{"compound": "α-cristobalite SiO2(101) with 4.9 single silanols per nm²", "system": "reaction O-Ni(acac)* + NH3 → O-Ni(NH2)* + Hacac (co-reactant's ligand exchange; following O-H* + Ni(acac)2 → O-Ni(acac)* + Hacac; the grafted Ni is bonded to one O and one OH of the surface), 1.63 nm² cell", "method": "ωB97M-V//r2SCAN+rVV10", "remark": "not checked against measurements", "E_ads before reaction (negative = bound) [eV]": -0.88, "energy change from the separated reactants to the separated products, at the energetically preferred site found [eV]": 1.55}
{"compound": "dimerized Si(100)-(2×1) with one terminal Si-F bond per dimer atom", "system": "etch step (*Si)2(*SiF)CF + HF(g) → (*Si)2CHF + *SiF2 (HF breaking the C-Si dimer bond; C in place of the reacting Si atom), cell area 1.18 nm²", "method": "RPBE//r2SCAN+rVV10", "remark": "not checked against measurements", "adsorption energy E_ads before reaction (negative = exothermic) [eV]": 0.01}
{"compound": "β-Si3N4(0001) surface with 6.0 NH2/nm² and 6.0 NH/nm²", "system": "reaction N-H* + ScCp3 → N-Sc(C5H5)2* + CpH (first ligand exchange), cell area 1.50 nm²", "method": "HSE06-D3(BJ)//r2SCAN+rVV10 with a ωB97M-V cluster correction", "remark": "not checked against measurements; a ligand has slipped in that state", "adsorption energy E_ads of the reactant (negative = exothermic) [eV]": -1.08}
{"compound": "H-Ge(111) surface with each top Ge atom singly terminated", "system": "etch step (*Ge)GeH(OH)2 + HF(g) → *GeH + GeHF(OH)2(g) (HF breaking the last Ge-Ge back bond), cell area 1.25 nm²", "method": "RPBE//r2SCAN+rVV10", "remark": "not checked against measurements", "adsorption energy E_ads before reaction (negative = exothermic) [eV]": -0.25, "ΔE (separated reactants → separated products) [eV]": -0.39, "energy of reaction from infinitely separated reactants to surface-bound products prior to desorption [eV]": -0.10, "energy required to desorb the volatile reaction product [eV]": -0.29}